Calculated properties

When gaseous Sc(OH)3 (name: trihydroxoscandium) is calculated with ωB97M-V//ωB97X-D3(BJ), the contribution of scandium 4s atomic orbitals to the molecular orbital holding the excess electron in the relaxed anion is 42 %, the contribution of scandium 3d atomic orbitals to the molecular orbital holding the excess electron in the relaxed anion is 23 %, the fraction of the excess-electron orbital not spanned by the occupied free-atom shells at the anion equilibrium geometry is 33 % and the √⟨r²⟩ of the excess-electron orbital at the anion's equilibrium structure is 2.8 Å.

When gaseous ScH2 (name: scandium dihydride) is calculated with ωB97M-V//ωB97X-D3(BJ) (remark: spin-contaminated), the contribution of scandium 4s atomic orbitals to the molecular orbital holding the excess electron in the relaxed anion is 41 %, the contribution of scandium 3d atomic orbitals to the molecular orbital holding the excess electron in the relaxed anion is 14 %, the contribution of hydrogen 1s atomic orbitals to the molecular orbital holding the excess electron in the relaxed anion is 10 %, the fraction of the excess-electron orbital not spanned by the occupied free-atom shells at the anion equilibrium geometry is 35 % and the √⟨r²⟩ of the excess-electron orbital at the anion's equilibrium structure is 2.6 Å.